We ran HISS on a Si dangling bond (backed by three C) near the interface of SiO2 on the polar faces of 4H-SiC (0.8 Å into the 4H-SiC from interface 1, the Si face, (0001), of 4H-SiC against SiO2, total charge 0, reaction: Si-H + NH3 → Si-NH2 + H2) (remark: one path at one site in one model; the bonds that change differ from those named; more than one step, with one saddle converged; not checked against measurements) and found that its energy at the top of the reaction barrier, taking the isolated uncharged passivated site plus NH₃ in vacuum as zero is 2.31 eV.